Relaxed structures from a DFT study of these cases:
- Al on Ga's site with added H near the interface of amorphous Al2O3 on β-Ga2O3(-201)
- Al on Ga's site near the interface of amorphous Al2O3 on β-Ga2O3(-201)

They can include metastable forms and reference structures, such as a clean host or a free molecule. Learned potentials proposed many of the starting structures, and made any amorphous part.

A periodic cell (Al49Ga59O162, charge +2), relaxed in r2SCAN:
270
Lattice="10.5862 0 0 0.3246 10.5813 0 0 0 25.3893" pbc="T T T"
Al 0.455 9.94 0.035
Ga 5.955 8.691 0.131
Ga 3.669 6.665 0.221
Ga 7.821 0.153 0.433
Ga 9.872 2.258 0.354
Ga 1.685 4.235 0.459
O 3.376 4.861 0.812
O 5.444 6.946 0.778
O 7.605 9.072 1.022
O 0.981 2.665 1.081
O 0.397 5.518 1.072
O 4.757 9.962 1.102
O 9.586 0.472 1.174
O 3.876 1.919 1.244
O 6.198 4.026 1.161
O 8.384 6.139 1.164
O 6.648 1.443 1.262
O 2.601 7.704 1.28
O 10.484 8.496 1.305
O 1.841 10.434 1.313
O 8.799 3.395 1.399
Ga 6.458 5.885 2.02
Ga 4.336 3.765 2.089
Ga 2.073 1.605 2.24
Ga 8.691 8.026 2.191
Ga 3.205 9.282 2.178
Ga 1.035 7.192 2.254
Ga 5.063 0.8 2.433
Ga 7.265 2.903 2.493
Ga 9.377 4.952 2.487
Ga 10.839 10.117 2.636
O 4.931 5.321 3.121
O 7.112 7.369 3.147
O 2.755 3.222 3.156
O 3.312 0.389 3.302
O 5.5 2.532 3.339
O 9.891 6.721 3.262
O 7.66 4.644 3.361
O 2.072 6.034 3.425
O 4.285 8.191 3.416
O 1.486 8.836 3.409
O 0.624 1.082 3.49
O 9.252 9.453 3.451
O 6.457 10.256 3.503
O 8.327 1.767 3.596
O 10.519 3.929 3.565
Ga 3.779 6.503 3.97
Ga 5.982 8.541 4.024
Ga 1.654 4.364 4.078
Ga 7.79 0.106 4.166
Ga 10.007 2.269 4.162
Ga 9.758 6.882 5.141
Ga 3.196 0.522 5.165
Ga 5.38 2.648 5.204
Ga 7.562 4.768 5.217
Ga 1.384 8.955 5.256
O 4.899 0.956 5.719
O 9.269 5.204 5.727
O 0.856 7.276 5.74
O 7.08 3.079 5.752
O 3.073 9.429 5.75
O 4.224 3.845 5.94
O 1.493 4.489 5.94
O 6.408 5.965 5.944
O 3.668 6.607 5.87
O 8.609 8.059 5.949
O 5.864 8.711 5.904
O 7.687 0.262 6.004
O 2.062 1.718 5.966
O 9.871 2.392 6.006
O 10.793 10.169 5.982
Ga 4.854 5.384 6.948
Ga 4.101 8.352 6.948
Ga 0.504 1.137 6.993
Ga 8.107 2.029 7.024
Ga 2.68 3.255 6.978
Ga 10.291 4.143 6.994
Ga 1.902 6.233 6.963
Ga 7.054 7.491 6.963
Ga 9.233 9.591 6.994
Ga 6.256 10.485 6.983
O 9.318 0.777 8.01
O 6.546 1.447 8.017
O 0.921 2.901 7.998
O 8.733 3.574 8.024
O 3.109 5.022 7.988
O 0.35 5.661 8.009
O 5.281 7.124 7.978
O 2.529 7.781 7.961
O 7.461 9.229 7.995
O 4.717 9.891 7.988
O 1.542 0.066 8.223
O 3.725 2.193 8.211
O 5.894 4.322 8.215
O 8.086 6.426 8.22
O 10.271 8.525 8.227
Ga 3.24 0.508 8.768
Ga 5.404 2.65 8.801
Ga 7.578 4.764 8.813
Ga 9.781 6.848 8.802
Ga 1.385 8.96 8.781
Ga 5.182 7.242 9.844
Ga 9.2 0.906 9.866
Ga 0.797 3.036 9.856
Ga 2.987 5.145 9.857
Ga 7.355 9.357 9.857
O 0.312 1.351 10.415
O 2.501 3.459 10.405
O 4.682 5.575 10.433
O 6.87 7.678 10.43
O 9.045 9.802 10.423
O 3.126 0.631 10.631
O 8.043 2.108 10.641
O 10.231 4.231 10.643
O 4.012 8.419 10.628
O 1.265 9.085 10.641
O 6.192 10.564 10.617
O 5.294 2.775 10.668
O 7.479 4.891 10.681
O 1.829 6.335 10.65
O 9.673 6.981 10.668
Ga 1.363 0.271 11.627
Ga 6.484 1.525 11.647
Ga 4.643 9.975 11.618
Ga 3.537 2.418 11.677
Ga 8.671 3.655 11.659
Ga 5.689 4.525 11.724
Ga 0.274 5.755 11.69
Ga 7.898 6.621 11.714
Ga 2.463 7.851 11.669
Ga 10.093 8.727 11.665
O 1.99 1.802 12.65
O 10.715 10.28 12.639
O 4.737 1.176 12.716
O 6.926 3.298 12.743
O 4.09 3.994 12.681
O 6.326 6.062 12.717
O 8.533 8.166 12.673
O 2.889 9.595 12.67
O 7.518 0.447 12.847
O 9.718 2.592 12.848
O 9.13 5.404 12.784
O 0.694 7.528 12.778
O 5.665 8.905 12.848
O 1.356 4.695 12.863
O 3.444 6.771 12.958
Ga 9.223 0.904 13.339
Ga 0.834 3.018 13.383
Al 2.965 5.136 13.437
Ga 7.361 9.343 13.402
Ga 5.136 7.254 13.46
Al 2.81 9.726 14.432
Al 4.684 1.209 14.511
Al 6.893 3.377 14.534
Al 9.147 5.481 14.603
Al 0.575 7.633 14.585
O 6.308 1.758 15.011
O 4.467 10.154 14.958
O 8.544 3.863 15.108
O 0.198 5.968 15.116
O 2.181 8.227 15.147
O 1.309 0.228 15.162
O 9.091 0.979 15.186
O 0.748 2.905 15.217
O 5.671 4.525 15.219
O 2.876 5.016 15.181
O 8.024 6.67 15.327
O 5.334 7.371 15.311
O 7.272 9.488 15.252
O 3.541 2.297 15.356
O 10.004 8.746 15.391
Al 6.434 6.074 15.918
Al 1.876 1.712 15.996
Al 7.333 0.658 16.082
Al 4.063 3.902 16.059
Al 9.662 2.718 16.215
Al 5.581 9.044 16.159
Al 10.511 10.344 16.16
Al 1.384 5.147 16.406
Al 8.475 8.288 16.412
Al 2.363 8.299 16.94
O 5.684 0.123 17.094
O 0.114 1.357 17.127
O 7.986 2.207 17.116
O 10.511 4.165 17.185
O 8.747 10.176 17.223
O 1.54 6.769 17.337
O 6.76 8.071 17.334
O 3.962 9.048 17.257
O 2.698 4.189 17.394
O 6.928 5.25 17.397
O 2.619 1.034 17.547
O 1.047 9.428 17.471
O 5.127 3.486 17.683
O 9.329 7.197 17.703
Al 4.109 0.139 17.91
Al 6.993 3.416 18.086
Al 1.099 0.418 18.267
Al 8.211 5.957 18.36
Al 7.777 0.532 18.744
Al 3.829 4.119 18.713
Al 0.357 7.422 18.661
Al 10.227 4.12 18.91
O 8.473 4.263 18.977
Al 6.62 8.278 19.103
O 6.634 1.916 19.204
O 10.704 5.768 19.557
O 2.068 7.907 19.642
O 4.357 0.451 19.666
O 4.173 5.569 19.654
O 7.486 6.821 19.721
O 4.911 8.348 19.704
O 7.54 9.649 19.693
O 9.125 0.714 19.88
O 0.457 2.889 19.871
O 10.264 8.616 19.919
O 1.109 0.178 19.952
O 3.477 2.951 19.999
Al 3.594 7.181 20.102
Al 5.181 2.065 20.288
Al 1.935 3.095 20.827
Al 4.411 9.716 20.797
Al 10.534 1.307 20.925
Al 1.22 9.101 20.891
Al 8.996 9.625 20.903
O 5.799 3.718 20.967
Al 5.018 5.31 21.335
Al 0.319 5.831 21.306
Al 7.974 6.506 21.395
O 1.659 4.68 21.678
O 9.231 5.256 21.837
O 4.074 6.874 21.792
O 2.901 9.447 21.766
O 8.626 8.056 21.933
O 10.57 10.255 21.913
O 5.364 1.482 21.984
O 1.553 1.835 21.955
O 0.87 7.364 21.989
O 6.395 6.247 22.072
O 5.542 9.32 22.081
O 9.475 2.221 22.22
O 7.797 0.013 22.302
Al 6.137 0.081 22.755
Al 5.594 3.137 22.778
O 4.281 4.41 22.756
Al 5.467 7.649 22.83
Al 8.874 3.756 22.9
Al 9.241 0.657 23.236
Al 2.643 4.767 23.183
O 7.18 3.703 23.491
Al 3.096 9.421 23.567
Al 1.732 1.726 23.691
Al 0.968 7.381 23.737
Al 8.621 8.276 23.705
O 6.907 7.961 23.992
O 3.048 0.54 24.104
O 2.053 3.413 24.155
O 2.188 6.151 24.202
O 9.859 7.031 24.238
O 4.26 8.167 24.186
O 0.223 1.034 24.349
O 1.512 8.964 24.254
O 5.267 2.415 24.419
O 9.746 4.144 24.404
O 9.4 9.729 24.394
O 6.191 10.5 24.505
O 8.253 1.67 24.671
Al 4.478 0.968 25.164
Al 6.818 2.882 25.165
Al 9.58 5.65 25.306

A periodic cell (Al49Ga59O162, charge -1, net moment 1 μB), relaxed in r2SCAN:
270
Lattice="10.5862 0 0 0.3246 10.5813 0 0 0 25.3893" pbc="T T T"
Al 0.462 9.931 0.027
Ga 5.97 8.68 0.119
Ga 3.68 6.652 0.218
Ga 9.878 2.249 0.345
Ga 7.829 0.144 0.414
Ga 1.691 4.229 0.447
O 3.383 4.85 0.805
O 5.451 6.939 0.769
O 7.61 9.072 1.018
O 0.985 2.661 1.073
O 6.206 4.017 1.15
O 0.403 5.513 1.058
O 8.391 6.132 1.15
O 4.766 9.952 1.088
O 9.591 0.467 1.167
O 6.654 1.435 1.247
O 3.883 1.907 1.23
O 2.608 7.694 1.268
O 10.491 8.494 1.297
O 1.848 10.427 1.304
O 8.807 3.386 1.389
Ga 6.458 5.881 2.016
Ga 4.343 3.759 2.084
Ga 2.079 1.597 2.229
Ga 1.042 7.186 2.244
Ga 8.692 8.023 2.182
Ga 3.214 9.272 2.165
Ga 5.068 0.789 2.419
Ga 7.272 2.895 2.48
Ga 9.382 4.946 2.475
Ga 10.844 10.11 2.628
O 2.761 3.21 3.147
O 4.94 5.307 3.116
O 7.121 7.359 3.143
O 9.898 6.715 3.25
O 3.318 0.38 3.291
O 5.507 2.521 3.327
O 7.668 4.635 3.35
O 2.078 6.027 3.416
O 4.291 8.182 3.406
O 1.493 8.829 3.401
O 9.258 9.446 3.445
O 0.629 1.075 3.48
O 6.46 10.249 3.498
O 8.331 1.759 3.587
O 10.526 3.923 3.556
Ga 3.789 6.491 3.964
Ga 5.989 8.528 4.021
Ga 1.663 4.356 4.074
Ga 7.795 0.098 4.162
Ga 10.012 2.262 4.156
Ga 9.753 6.885 5.13
Ga 3.194 0.522 5.155
Ga 5.379 2.648 5.193
Ga 7.56 4.77 5.206
Ga 1.382 8.955 5.248
O 4.898 0.956 5.716
O 7.078 3.08 5.749
O 9.268 5.205 5.724
O 0.852 7.277 5.739
O 3.07 9.431 5.749
O 4.222 3.843 5.936
O 1.492 4.488 5.937
O 6.408 5.965 5.942
O 3.666 6.607 5.869
O 8.607 8.06 5.947
O 5.862 8.712 5.902
O 7.686 0.262 6
O 2.061 1.717 5.963
O 9.87 2.391 6.001
O 10.792 10.169 5.979
Ga 4.854 5.382 6.944
Ga 4.1 8.352 6.946
Ga 0.505 1.134 6.989
Ga 8.105 2.03 7.02
Ga 2.681 3.252 6.976
Ga 10.29 4.145 6.991
Ga 1.901 6.234 6.96
Ga 7.055 7.49 6.961
Ga 9.235 9.589 6.99
Ga 6.254 10.484 6.981
O 9.317 0.777 8.01
O 6.547 1.444 8.02
O 0.92 2.9 7.998
O 8.735 3.571 8.026
O 3.109 5.021 7.989
O 0.353 5.658 8.014
O 5.282 7.123 7.979
O 2.531 7.778 7.965
O 7.461 9.231 7.996
O 4.717 9.888 7.993
O 1.54 0.066 8.227
O 3.723 2.192 8.216
O 5.893 4.322 8.217
O 8.085 6.428 8.223
O 10.27 8.526 8.23
Ga 3.24 0.507 8.77
Ga 5.403 2.649 8.802
Ga 7.577 4.763 8.811
Ga 9.781 6.848 8.801
Ga 1.385 8.959 8.782
Ga 5.173 7.251 9.843
Ga 9.192 0.914 9.863
Ga 0.79 3.044 9.854
Ga 2.979 5.153 9.856
Ga 7.345 9.367 9.855
O 0.301 1.362 10.424
O 2.49 3.47 10.416
O 4.672 5.586 10.443
O 6.859 7.691 10.438
O 9.034 9.814 10.432
O 3.118 0.637 10.638
O 8.036 2.115 10.649
O 4.005 8.425 10.64
O 1.256 9.091 10.647
O 6.183 10.573 10.626
O 5.285 2.783 10.675
O 10.226 4.238 10.653
O 7.472 4.898 10.686
O 1.823 6.342 10.663
O 9.667 6.99 10.674
Ga 1.353 0.279 11.629
Ga 4.636 9.98 11.625
Ga 6.476 1.532 11.652
Ga 3.528 2.426 11.68
Ga 8.664 3.662 11.659
Ga 5.681 4.535 11.727
Ga 0.268 5.763 11.694
Ga 7.89 6.632 11.713
Ga 2.456 7.86 11.676
Ga 10.084 8.737 11.666
O 10.707 10.286 12.645
O 4.728 1.185 12.726
O 1.983 1.81 12.654
O 6.918 3.305 12.749
O 4.082 4.002 12.691
O 6.321 6.07 12.722
O 8.528 8.173 12.68
O 2.876 9.6 12.678
O 9.125 5.416 12.786
O 0.686 7.538 12.791
O 7.51 0.455 12.854
O 9.71 2.599 12.854
O 1.35 4.705 12.875
O 5.662 8.91 12.852
O 3.437 6.779 12.972
Ga 9.217 0.909 13.344
Ga 0.828 3.025 13.386
Al 2.959 5.144 13.448
Ga 7.357 9.35 13.409
Ga 5.133 7.261 13.465
Al 2.791 9.739 14.44
Al 4.669 1.214 14.523
Al 6.883 3.387 14.539
Al 9.134 5.5 14.601
Al 0.563 7.647 14.597
O 6.294 1.768 15.013
O 4.447 10.16 14.953
O 8.538 3.881 15.092
O 0.184 5.98 15.118
O 1.293 0.248 15.152
O 9.084 0.989 15.188
O 0.738 2.924 15.22
O 5.663 4.539 15.212
O 2.869 5.029 15.192
O 2.166 8.24 15.16
O 8.011 6.683 15.323
O 5.323 7.377 15.318
O 7.261 9.494 15.257
O 3.525 2.309 15.359
O 9.988 8.758 15.399
Al 6.428 6.08 15.922
Al 1.856 1.721 16.005
Al 7.31 0.673 16.108
Al 4.055 3.91 16.073
Al 9.643 2.734 16.211
Al 5.561 9.058 16.162
Al 10.5 10.359 16.169
Al 1.367 5.157 16.416
Al 8.46 8.299 16.421
Al 2.342 8.313 16.964
O 5.647 0.13 17.066
O 0.107 1.379 17.125
O 7.978 2.249 17.079
O 10.487 4.178 17.182
O 8.726 10.2 17.231
O 1.511 6.781 17.335
O 6.748 8.081 17.336
O 3.947 9.053 17.261
O 2.664 4.194 17.404
O 6.923 5.252 17.397
O 2.603 1.042 17.547
O 1.038 9.458 17.454
O 5.095 3.509 17.654
O 9.312 7.192 17.7
Al 4.092 0.147 17.913
Al 6.97 3.404 18.087
Al 1.075 0.43 18.284
Al 8.207 5.946 18.359
Al 3.815 4.116 18.708
Al 0.33 7.422 18.681
Al 7.797 0.548 18.805
Al 10.221 4.108 18.912
O 8.466 4.257 18.979
Al 6.628 8.277 19.108
O 6.622 1.916 19.17
O 4.176 5.561 19.648
O 10.71 5.747 19.551
O 2.103 7.905 19.616
O 4.363 0.445 19.663
O 7.482 6.81 19.718
O 4.923 8.342 19.704
O 7.546 9.64 19.697
O 9.149 0.692 19.876
O 0.467 2.875 19.852
O 10.299 8.584 19.915
O 1.17 0.171 19.953
O 3.483 2.943 19.989
Al 3.61 7.175 20.104
Al 5.21 2.066 20.275
Al 1.94 3.07 20.818
Al 1.228 9.1 20.848
Al 4.411 9.713 20.792
Al 10.529 1.275 20.898
Al 9.054 9.609 20.86
O 5.811 3.718 20.964
Al 5.028 5.297 21.334
Al 0.327 5.822 21.301
Al 7.987 6.499 21.392
O 1.665 4.659 21.667
O 9.239 5.239 21.826
O 4.089 6.861 21.788
O 2.914 9.425 21.764
O 8.642 8.036 21.922
O 10.598 10.24 21.911
O 5.39 1.473 21.97
O 1.575 1.823 21.951
O 0.903 7.328 21.993
O 6.407 6.237 22.069
O 5.552 9.314 22.07
O 9.497 2.21 22.225
O 8.143 10.56 22.302
Al 6.161 0.069 22.739
Al 5.607 3.132 22.762
O 4.287 4.405 22.758
Al 5.483 7.643 22.822
Al 8.891 3.734 22.891
Al 9.259 0.647 23.212
Al 2.647 4.754 23.173
O 7.193 3.7 23.483
Al 3.102 9.409 23.557
Al 1.738 1.715 23.678
Al 0.979 7.368 23.73
Al 8.626 8.283 23.676
O 6.916 7.958 23.984
O 3.058 0.529 24.095
O 2.062 3.401 24.148
O 2.194 6.134 24.201
O 9.866 7.033 24.23
O 4.269 8.16 24.174
O 0.237 1.021 24.348
O 1.523 8.951 24.252
O 5.275 2.413 24.403
O 9.758 4.146 24.392
O 9.413 9.723 24.39
O 6.201 10.494 24.49
O 8.262 1.664 24.662
Al 4.494 0.964 25.146
Al 6.824 2.877 25.15
Al 9.586 5.649 25.293

A periodic cell (Al49Ga59O162), relaxed in r2SCAN:
270
Lattice="10.5862 0 0 0.3246 10.5813 0 0 0 25.3893" pbc="T T T"
Al 0.461 9.936 0.03
Ga 5.97 8.681 0.125
Ga 3.677 6.659 0.219
Ga 9.877 2.256 0.349
Ga 7.828 0.144 0.42
Ga 1.689 4.236 0.446
O 3.377 4.856 0.826
O 5.447 6.942 0.787
O 7.604 9.076 1.038
O 0.984 2.672 1.089
O 0.397 5.517 1.076
O 4.764 9.951 1.107
O 9.592 0.468 1.18
O 3.881 1.911 1.242
O 6.205 4.019 1.164
O 8.387 6.135 1.167
O 6.651 1.432 1.268
O 2.61 7.692 1.288
O 10.488 8.492 1.314
O 1.849 10.429 1.318
O 8.813 3.386 1.413
Ga 6.456 5.883 2.025
Ga 4.34 3.76 2.091
Ga 2.078 1.6 2.234
Ga 8.691 8.024 2.189
Ga 3.214 9.274 2.171
Ga 1.04 7.185 2.251
Ga 5.071 0.79 2.422
Ga 7.271 2.895 2.486
Ga 9.382 4.945 2.483
Ga 10.843 10.111 2.632
O 4.94 5.308 3.133
O 2.764 3.209 3.168
O 7.121 7.359 3.16
O 3.318 0.384 3.302
O 5.505 2.523 3.34
O 9.895 6.715 3.265
O 7.667 4.636 3.364
O 2.074 6.028 3.432
O 4.289 8.186 3.422
O 1.49 8.831 3.413
O 0.629 1.075 3.492
O 9.259 9.446 3.459
O 6.457 10.253 3.515
O 8.328 1.762 3.604
O 10.524 3.927 3.574
Ga 3.785 6.494 3.963
Ga 5.988 8.533 4.022
Ga 1.661 4.356 4.077
Ga 7.795 0.099 4.164
Ga 10.011 2.262 4.157
Ga 9.755 6.884 5.138
Ga 3.194 0.523 5.16
Ga 5.379 2.648 5.2
Ga 7.561 4.769 5.213
Ga 1.382 8.956 5.255
O 4.896 0.958 5.723
O 9.267 5.208 5.732
O 0.852 7.279 5.745
O 7.077 3.082 5.757
O 3.07 9.433 5.755
O 4.225 3.843 5.944
O 1.495 4.488 5.941
O 6.41 5.964 5.95
O 3.668 6.606 5.87
O 5.864 8.71 5.905
O 7.687 0.261 6.004
O 2.063 1.717 5.969
O 9.873 2.391 6.004
O 8.608 8.059 5.953
O 10.793 10.169 5.987
Ga 4.855 5.382 6.949
Ga 4.101 8.352 6.946
Ga 0.505 1.135 6.994
Ga 8.106 2.029 7.022
Ga 2.682 3.253 6.981
Ga 10.291 4.144 6.992
Ga 1.902 6.233 6.961
Ga 7.055 7.49 6.966
Ga 9.235 9.59 6.996
Ga 6.256 10.485 6.982
O 9.317 0.779 8.011
O 6.547 1.446 8.017
O 0.921 2.901 7.999
O 8.734 3.573 8.023
O 3.109 5.023 7.99
O 0.352 5.66 8.01
O 5.28 7.125 7.98
O 2.53 7.78 7.961
O 7.46 9.231 7.997
O 4.718 9.89 7.989
O 1.545 0.063 8.222
O 3.727 2.19 8.213
O 5.896 4.32 8.215
O 8.088 6.425 8.219
O 10.274 8.523 8.225
Ga 3.241 0.506 8.77
Ga 5.404 2.649 8.803
Ga 7.578 4.763 8.812
Ga 9.782 6.848 8.801
Ga 1.386 8.959 8.781
Ga 5.174 7.252 9.847
Ga 9.194 0.915 9.867
Ga 0.792 3.044 9.858
Ga 2.981 5.154 9.86
Ga 7.346 9.368 9.86
O 0.306 1.358 10.41
O 2.495 3.468 10.403
O 4.676 5.584 10.431
O 6.863 7.688 10.425
O 9.038 9.811 10.418
O 3.12 0.635 10.631
O 8.034 2.118 10.637
O 10.225 4.241 10.642
O 4.004 8.429 10.629
O 1.259 9.091 10.639
O 6.183 10.576 10.615
O 5.287 2.783 10.668
O 7.474 4.898 10.678
O 1.823 6.345 10.652
O 9.67 6.99 10.666
Ga 1.354 0.28 11.628
Ga 4.637 9.982 11.626
Ga 6.478 1.533 11.653
Ga 3.53 2.427 11.679
Ga 8.666 3.664 11.66
Ga 5.682 4.535 11.726
Ga 0.269 5.764 11.694
Ga 7.89 6.633 11.711
Ga 2.457 7.861 11.675
Ga 10.085 8.738 11.665
O 1.981 1.815 12.639
O 10.705 10.29 12.63
O 4.729 1.185 12.718
O 6.919 3.305 12.741
O 4.082 4.005 12.677
O 6.319 6.074 12.707
O 8.525 8.178 12.666
O 2.877 9.602 12.671
O 7.517 0.451 12.839
O 9.716 2.594 12.838
O 9.126 5.418 12.776
O 0.687 7.539 12.784
O 5.669 8.907 12.837
O 1.354 4.703 12.862
O 3.441 6.778 12.96
Ga 9.219 0.91 13.347
Ga 0.829 3.027 13.387
Al 2.96 5.145 13.446
Ga 7.358 9.351 13.413
Ga 5.134 7.263 13.466
Al 2.793 9.739 14.439
Al 4.67 1.213 14.522
Al 6.886 3.387 14.539
Al 9.136 5.501 14.598
Al 0.564 7.648 14.598
O 4.451 10.156 14.941
O 6.297 1.765 15
O 1.294 0.252 15.143
O 8.543 3.88 15.078
O 0.187 5.979 15.109
O 9.085 0.988 15.184
O 0.738 2.925 15.216
O 5.666 4.541 15.203
O 2.87 5.029 15.187
O 2.168 8.24 15.156
O 8.011 6.686 15.313
O 5.325 7.378 15.312
O 7.262 9.496 15.254
O 3.525 2.309 15.352
O 9.988 8.76 15.395
Al 6.431 6.081 15.921
Al 1.856 1.722 16.005
Al 7.308 0.678 16.112
Al 4.056 3.911 16.073
Al 9.644 2.738 16.211
Al 5.561 9.059 16.163
Al 10.5 10.361 16.17
Al 1.368 5.159 16.418
Al 8.46 8.3 16.423
Al 2.342 8.315 16.963
O 5.645 0.134 17.06
O 0.108 1.381 17.122
O 7.974 2.258 17.067
O 10.488 4.18 17.18
O 8.724 10.204 17.232
O 1.509 6.784 17.333
O 6.747 8.082 17.334
O 3.949 9.056 17.258
O 2.667 4.197 17.401
O 6.928 5.253 17.392
O 2.605 1.044 17.546
O 1.04 9.462 17.451
O 5.096 3.512 17.651
O 9.311 7.193 17.699
Al 4.093 0.149 17.916
Al 6.971 3.405 18.084
Al 1.077 0.433 18.285
Al 8.209 5.944 18.36
Al 3.816 4.117 18.708
Al 0.329 7.42 18.684
Al 7.793 0.542 18.814
Al 10.22 4.106 18.911
O 8.466 4.255 18.979
Al 6.625 8.272 19.109
O 6.622 1.915 19.168
O 10.707 5.746 19.553
O 2.102 7.904 19.62
O 4.365 0.443 19.667
O 4.176 5.56 19.655
O 7.481 6.807 19.719
O 4.922 8.34 19.711
O 7.543 9.635 19.703
O 9.142 0.689 19.888
O 0.465 2.873 19.856
O 10.298 8.583 19.92
O 1.166 0.172 19.955
O 3.485 2.942 19.989
Al 3.608 7.173 20.109
Al 5.212 2.065 20.279
Al 1.941 3.068 20.817
Al 1.228 9.102 20.848
Al 4.41 9.711 20.796
Al 10.526 1.275 20.901
Al 9.053 9.605 20.864
O 5.812 3.716 20.973
Al 5.028 5.295 21.338
Al 0.327 5.819 21.303
Al 7.985 6.495 21.393
O 1.664 4.657 21.671
O 9.24 5.237 21.837
O 4.085 6.858 21.797
O 2.911 9.424 21.77
O 8.641 8.033 21.926
O 10.598 10.239 21.92
O 5.391 1.472 21.979
O 1.574 1.824 21.955
O 0.903 7.323 22.002
O 6.406 6.237 22.075
O 5.541 9.314 22.086
O 9.496 2.21 22.239
O 8.14 10.551 22.319
Al 6.156 0.067 22.749
Al 5.606 3.133 22.766
O 4.288 4.407 22.768
Al 5.48 7.638 22.826
Al 8.891 3.736 22.899
Al 9.259 0.644 23.215
Al 2.646 4.756 23.173
O 7.192 3.701 23.495
Al 3.101 9.406 23.56
Al 1.737 1.716 23.68
Al 0.976 7.367 23.736
Al 8.623 8.287 23.676
O 6.915 7.959 23.995
O 3.054 0.527 24.106
O 2.059 3.403 24.156
O 2.19 6.129 24.219
O 9.863 7.037 24.243
O 4.264 8.153 24.19
O 1.523 8.949 24.265
O 0.236 1.024 24.361
O 5.271 2.416 24.414
O 9.752 4.144 24.413
O 9.411 9.725 24.405
O 6.198 10.495 24.506
O 8.258 1.67 24.682
Al 4.488 0.969 25.15
Al 6.82 2.88 25.152
Al 9.582 5.655 25.302
